Simulation summary

| formula | system | functional | remark | log10 of the frequency factor for reaction of the adsorbed molecule in s⁻¹ at 250 °C | decadic logarithm of the rate coefficient in s⁻¹ for reaction out of the adsorbed state at 250 °C |
|---|---|---|---|---|---|
| Si(100)-(2×1) with H-Si-Si-H surface dimers (one H per dimer atom) | reaction SnCl4 → SnCl3* + Cl*, lateral cell area 1.18 nm², under 10 Pa of gas | transition-state theory on r²SCAN+rVV10 | this method missed its lab check on sticking probabilities; an approximate top, which may be no true saddle; with estimated vibrations | 12.8 | -0.1 |